Simulation summary

Mo2STe3 in P3m1, neutral V(Mo) defect (next to 3 S and 3 Te), 24-site supercell, all Δμ = 0 relative to the elemental phases by DFT (LDA) (remark: doubtful: it includes the strain energy of another functional's geometry) => formation energy 3.74 eV